First-principles data

| compound | symmetry | system | method | remark | result |
|---|---|---|---|---|---|
| Cs₂IrO₆Rb | Fm3̄m, No. 225 | - | LDA | doubtful | hole conductivity effective mass (directional harmonic mean) 5.601 mₑ |
| AgLa₂Tb | Imm2, No. 44 | - | HSE06 | not the ground state; doubtful: it includes the strain energy of another functional's geometry | relative energy vs. the I4/mmm polymorph 65.48 meV/atom |
| C₄TaTi₂V₃ | P3̄m1, No. 164 | at 16 GPa | HSE06 | - | density of states within about 0.2 eV of the Fermi energy 0.292 states/eV per atom; spin polarization near the Fermi level 12.11 %; largest on-site spin moment 0.871 Bohr magnetons |
| C₁₁H₁₅CuCl₂N₂O₂ | P1, No. 1 | - | r2SCAN+D3(BJ) | - | mean atomic volume 9.6 Å3/atom |
| AgTi₂ | I4/mmm, No. 139 | - | r2SCAN | - | density of states within about 0.2 eV of the Fermi energy 0.590 states/eV per atom; avg. Fermi velocity vF 3.686 10⁵ m/s |
| Ga₂GeIn₂O₈ | C2/m, No. 12 | ε_biax = -3% in the (001) plane | PBEsol | - | mean atomic volume 12.1 Å3/atom |
| InO₇Ti₂Y | Imma, No. 74 | - | PBEsol | - | bulk elastic modulus 195 GPa |
| BeS₂Sn | R3̄m, No. 166 | at 1.5 GPa | r2SCAN | - | a-axis lattice constant 3.560 Å; cell parameter along the c axis 19.22 Å; density 4.528 g/cc; average nearest-neighbor distance 2.505 Å; mean distance d_avg of the 6 nearest atoms from the Sn site 2.864 Å |